Simulation summary

formula, symmetry, case, functional, remark, ²⁹Si Fermi contact term [MHz], axial spin-dipolar term b of the ²⁹Si A-tensor (A∥ = a_iso + 2b) [MHz]
beta-Si3N4, -, "C–C complex (C_N–C_N), charge -1, spin 1/2, on the N site with 3 Si at a mean 1.73 Å and the N site with 3 Si at a mean 1.73 Å, about C3h symmetry, nucleus: Si with 4 N at 1.73 to 1.74 Å, 4.35 Å from the atom with the most spin, mean of 6 alike", HSE06, this charge is never the stable one; the isotropic part lacks core polarization, -1.08, -0.17
diamond cubic Si, Fd-3m, "interstitial Nb, charge +1, spin 1, about C3v symmetry, nucleus: Si with 4 Si at 2.33 to 2.46 Å and 1 Nb at 2.44 Å, 2.44 Å from the atom with the most spin", HSE06, "sensitive to the k-mesh; rough, as it's sensitive to the k-mesh; the isotropic part lacks core polarization", 13.1, -0.01
4H-SiC, -, "O at the C position (O_C), 4H polytype, charge +1, spin 1/2, on the hexagonal site of C, about Cs symmetry, nucleus: Si with 4 C at 1.88 to 1.89 Å, 3.09 Å from the atom with the most spin, mean of 2 alike", r2SCAN on HSE06 geometries, the isotropic part lacks core polarization, -33.0, -1.25
α-quartz SiO2, P3221, "Zr on Si's site next to a vacancy of Si, charge -1, spin 1/2, about C1 symmetry, nucleus: Si with 4 O at 1.61 to 1.62 Å, 4.15 Å from the atom with the most spin", r2SCAN on HSE06 geometries, the isotropic part lacks core polarization, -0.85, -0.27